DFT results

Within SCAN, PdLiIn2 [Fm-3m] is found to have a V/N of 17.2 Å3/atom. Within PET-OMat-S (machine-learned potential), ZrAgGa5 [P4/mmm] is found to have a G_VRH of 19.71 GPa, a polycrystalline Young's modulus (Hill) of 54.43 GPa, an elastic constant C11 of 108.9 GPa, an elastic constant C12 of 42.77 GPa, an elastic constant C13 of 70.79 GPa and an elastic constant C33 of 105.8 GPa. Sc2AsO2 [I4/mmm] was studied in hybrid DFT (HSE06) (remark: without LO-TO splitting), where its highest-frequency Γ mode without LO–TO splitting equals 640 1/cm. Ag2CdGeSe4 [I-4] was studied in vdW-DF3-opt1, where its V/N equals 25.9 Å3/atom. In4GeBi2S [I-42m] was studied in DFT (r2SCAN), where its a equals 6.396 Å, its lattice parameter c equals 12.90 Å, its D_calc equals 6.176 g/cm^3 and its avg. NN distance r_NN equals 2.723 Å. Au2In2Sb [P-3m1] (-3% uniaxial strain along [11-20]) was studied in PET-OMAD-S (machine-learned potential), where its V/N equals 23.3 Å3/atom. Within DFT (r2SCAN), Ga5PAsSb3 [R3m] is found to have a formation energy per atom of -0.27 eV per atom. TaW2N3 [Cm] was studied in DFT-LDA (remark: doubtful: it includes the strain energy of another functional's geometry), where its formation energy per atom equals -0.87 eV per atom. Within WC, V2TiSiC4 [P3m1] (+1.5% uniaxial strain along [0001]) is found to have a calculated energy gap of 0.00 eV. Within optB88-vdW, W2Ti4C5Si [P3m1] is found to have a DOS near E_F (about ±0.4 eV) of 0.533 states/eV per atom. BeHgCdSe3 [Imm2] was studied in SevenNet-0 (machine-learned potential), where its lowest ω_opt(Γ) (< 0 if imaginary) equals 28.03 1/cm. Within hybrid DFT (HSE06), Rh2PdAl [I4/mmm] (on the lattice of Rh2PdSn) is found to have a DOS near E_F (about ±0.2 eV) of 0.991 states/eV per atom and a mean carrier speed at the Fermi energy of 2.741 10⁵ m/s. Cu6InSb [P-6m2] was studied in hybrid DFT (HSE06) (remark: doubtful: it includes the strain energy of another functional's geometry), where its formation energy per atom equals -0.03 eV per atom. Within DFT (r2SCAN), Ga2AlB3N2As4 [Cm] is found to have a V/N of 14.6 Å3/atom. Within DFT (PBEsol), NbZrCu2 [P4mm] is found to have a lowest ω_opt(Γ) (< 0 if imaginary) of 134.8 1/cm. RhNiHg2 [P4/mmm] (on the lattice of RhNiZn2) was studied in MACE-MPA-0 (machine-learned potential) (remark: without LO-TO splitting), where its highest-frequency Γ mode without LO–TO splitting equals 325 1/cm.